DFT results

[DFT (LDA)] NbMoReWS8 (Pmm2), (010) in-plane biaxial strain of -2%: density of states within about 0.4 eV of the Fermi level = 0.378 states/eV per atom, energy relative to the unstrained cell = 10.50 meV/atom, mean in-plane stress, positive in tension = -5.220 GPa